DFT results

Within ωB97M-V//ωB97X-D3(BJ), the gas-phase dissociative electron attachment e⁻ + SiF3(NHtBu) → SiF3 + NHtBu⁻ (remark: not checked against measurements) is found to have a thermodynamic threshold energy at 0 K of 4.21 eV. the SO⁻ + O dissociation channel of electron attachment to an isolated SO2 molecule was studied in PBE0-D3(BJ)//ωB97X-D3(BJ) (remark: not checked against measurements), where its thermodynamic threshold energy at 0 K equals 4.25 eV.